First-principles data

InLiCs$_2$Cl$_6$ (P$\bar{3}$m1), +0.75% uniaxial strain along [1-100] by PET-OMat-S (machine-learned potential) -> strain energy per atom 0.110 meV atom⁻¹, uniaxial stress σ (positive in tension) 0.149 GPa